Calculated properties

We ran LAK + Landauer transport on the O-decorated Σ19 (116)/[1-10] STGB in BCC Mo (interstitial, 1.63 solute atoms/nm²) (remark: the same calculation in r2SCAN missed its lab check on pure metals' clean boundaries; may not be converged) and found that its specific resistance added to the clean boundary's is 0.071 fΩ m², its specific resistance is 0.968 fΩ m², its mean electron reflection probability is 53.5 % and its Landauer conductance per area is 0.5529 ×10¹⁵ S/m².